First-principles data

When Al3AgAs2Se2 [P-4m2, no. 115] is calculated with r²SCAN, the conduction-band effective mass is 0.16 m_e.
When Na6Si2O7 [P2/c] (-1% biaxial strain in the (001) plane) is calculated with GGA-PBEsol, the conduction-band effective mass is 0.46 m_e.